Computed values

A full inhibitor layer of phenylphosphonic acid (bound by PhPO3H2 → PC6H6O3* + ½ H2) on clean TiN (100) facet (1.78 nm² slab cell, inhibitor loading 4.5 molecules/nm²) was studied in rev-vdW-DF2//r²SCAN+rVV10 (remark: r2SCAN+rVV10 missed its lab check on layers' densities and losses; its electronic state is in doubt), where its mean ΔE_rxn per molecule equals -3.04 eV.
The reaction O-H* + MoO2Cl2 → O-MoO2Cl* + HCl on aminated monoclinic HfO2(001) with 3.8 × 10¹⁴ cm⁻² bridging NH2 and 3.8 × 10¹⁴ cm⁻² bridging OH (slab cell with a surface area of 1.06 nm²) was studied in rev-vdW-DF2//r²SCAN+rVV10 (remark: r2SCAN+rVV10 missed its lab check on barriers; a lower path may exist; the products lie above the transition state; the saddle may be that of another motion; the slab has a lower form), where its energy barrier with respect to the adsorbed state equals 0.99 eV and its apparent barrier (transition state vs. separated reactants) equals -0.53 eV.
The reaction O-H* + MoO2Cl2 → O-MoO2Cl* + HCl at a full inhibitor layer of phenylphosphonic acid (bound by PhPO3H2 + OH* → PC6H6O3* + H2O; 3.4 per nm²), less one molecule per cell, on amorphous SiO2 film surface with an areal OH density of 4.1/nm² (1.45 nm² slab cell, gas phase at 10 Pa) was studied in transition-state theory on optB88-vdW//r²SCAN+rVV10 (remark: not checked against measurements; one patch of a glass that a learned potential made; the slab has a lower form; with estimated vibrations), where its log10 of the site-normalised net rate (s⁻¹) at 250 °C, parallel reactions not considered equals -1.7, its log10 of the site-normalised net rate (s⁻¹) at 400 °C, parallel reactions not considered equals -1.4 and its log10 of the site-normalised net rate (s⁻¹) at 550 °C, parallel reactions not considered equals -1.3.
The reaction Ru(acac)2(CO)2 → Ru(acac)2(CO)* + CO* (Ru(acac)2(CO)2 = bis(acetylacetonato)dicarbonylruthenium) at a full inhibitor layer of bis(dimethylamino)dimethylsilane (bound by SiMe2(NMe2)2 → SiC6H17N2* + ½ H2; 1.9 per nm²) on bare Ru(0001) surface (slab cell with a surface area of 1.57 nm²) was studied in optB88-vdW//r²SCAN+rVV10 (remark: not checked against measurements; from a constrained structure, not a true saddle; the inhibitors move aside, over an unknown barrier; the top may be a constrained point on the way into the layer; the top may be too high), where its apparent barrier (transition state vs. separated reactants) equals 1.07 eV and its shift of the transition-state energy by the inhibitor, inhibited less uninhibited surface, each at its best site equals 3.94 eV.
The reaction C4H7O2* + H2O → nPrCOOH + OH* at a full inhibitor layer of butanoic acid (bound by nPrCOOH → C4H7O2* + ½ H2; 6.1 per nm²) on bare Cu(111) (1.48 nm² cell) was studied in r²SCAN+rVV10, where its Bader charge of the reacting H atom at the transition state equals 0.64 e.
WF6 adsorbed on a full inhibitor layer of acetylacetone (enol) (bound by Hacac → C5H7O2* + ½ H2; 2.7 per nm²), less one molecule per cell, on bare W(110) surface (slab cell with a surface area of 1.48 nm²) was studied in optB88-vdW//r²SCAN+rVV10 (remark: not checked against measurements), where its adsorption energy for molecular (undissociated) adsorption, negative if favourable equals -2.20 eV.
The reaction Si-H* + HfCp(NMe2)3 → Si-NMe2* + HfH(C5H5)(NMe2)2 (HfCp(NMe2)3 = (cyclopentadienyl)tris(dimethylamido)hafnium) on Si-H/NH-terminated β-Si3N4(0001) (6.0 and 6.0 nm⁻², respectively) (1.50 nm² slab cell, gas phase at 10 Pa) was studied in transition-state theory on rev-vdW-DF2//r²SCAN+rVV10 (remark: this method missed its lab check on sticking probabilities; with estimated vibrations), where its log10 of the site-normalised net rate (s⁻¹) at 150 °C, parallel reactions not considered equals -19.2, its log10 of the site-normalised net rate (s⁻¹) at 250 °C, parallel reactions not considered equals -16.7, its log10 of the site-normalised net rate (s⁻¹) at 350 °C, parallel reactions not considered equals -14.9 and its log10 of the site-normalised net rate (s⁻¹) at 450 °C, parallel reactions not considered equals -13.6.
The reaction Co(CO)2* + H2 → CoH(CO)2* + H* (with that H on an atom that held the fragment) on a-Al2O3 at 7.2 OH nm⁻² with surface-bound O-Co(CO)2* from the CpCo(CO)2 + O-H* ligand-exchange step with cyclopentadiene elimination (slab cell with a surface area of 1.11 nm²) was studied in r²SCAN+rVV10 (remark: one patch of a glass that a learned potential made; the slab has a lower form), where its d_TS(H–O) of the bond formed in the reaction equals 1.53 Å, its d_TS(Co–H) of the bond formed in the reaction equals 1.65 Å, its transition-state distance of the cleaved H-H bond equals 0.88 Å and its lower bound for the imaginary normal-mode frequency of the first-order saddle point equals 379 cm-1.